Calculated properties

r²SCAN run on Ba3ZnO [Pm-3m] finished: density of states within about 0.2 eV of the Fermi level = 0.940 states/eV per atom
HSE06 run on V3Re [Fm-3m] finished: density of states within about 0.2 eV of the Fermi level = 0.817 states/eV per atom, mean Fermi velocity = 5.332 10⁵ m/s
r²SCAN run on NbW3Al4 [Pm] finished: density of states within about 0.2 eV of the Fermi level = 0.431 states/eV per atom
HSE06 run on CaPtSn [P4/nmm] finished: density of states within about 0.2 eV of the Fermi level = 0.448 states/eV per atom